Simulation summary

Calculations on Zr2SrPbO6 (Cmmm) with PBEsol yield an atomic volume of 13.9 Å³/atom.